Simulation summary

We ran DFT (r2SCAN) on As2Te2Se (P21/c) and found that its formation energy is 0.0 eV/atom.
When CdHfO3 (Pnma) is calculated with DFT (r2SCAN), the electronic permittivity by r2SCAN is 4.70.